{"formula": "tellurium–tantalum neutral-atom pair in isolation", "case": "lowest potential curve found, separated-atom asymptote set to zero", "xc": "scalar-relativistic LDA", "remark": "not checked against measurements; lacks spin-orbit coupling, which matters here", "interaction energy at a separation of 1.1 Å [eV]": 187.1, "interaction energy at a separation of 1.2 Å [eV]": 122.7, "interaction energy at a separation of 1.3 Å [eV]": 80.40, "interaction energy at a separation of 1.4 Å [eV]": 53.06, "interaction energy at a separation of 1.5 Å [eV]": 33.91, "interaction energy at a separation of 1.6 Å [eV]": 20.88}
{"formula": "an isolated pair of neutral C and Br atoms", "case": "lowest electronic state found, relative to the separate atoms", "xc": "scalar-relativistic MP2", "remark": "not checked against measurements", "interaction energy at a separation of 0.4 Å [eV]": 875.5, "interaction energy at a separation of 0.45 Å [eV]": 629.3, "interaction energy at a separation of 0.5 Å [eV]": 463.4, "interaction energy at a separation of 0.6 Å [eV]": 268.1, "interaction energy at a separation of 0.7 Å [eV]": 165.4, "interaction energy at a separation of 0.8 Å [eV]": 103.4}